Simulation summary

* AlSbO4 [Cmmm]: r²SCAN net magnetization 0.0 μB per atom
* Heusler Co2MnSb [Fm-3m]: r²SCAN largest atom-resolved magnetic moment 3.60 Bohr magnetons, Js 1.31 T, magnitude of the spin polarisation of the Fermi-level density of states 100 %, E(lowest non-FM order) − E(FM) 210 meV per magnetic atom
* Cu4SnP10 [R3m]: HSE06 calculated smallest direct band-gap energy Eg,dir 1.45 eV, calculated electronic band gap Eg with SOC included 0.95 eV
* Cu16NbP15N32 [I-4]: r²SCANh formation energy -0.3 eV atom⁻¹